DFT results

LaAuSTe (Pbcm), arsenic substitutional on sulfur (As_{S}), 1 out of 8 / HSE06 / computed widest gap near the Fermi level 0.994 eV / computed gap between filled and empty levels 0.000 eV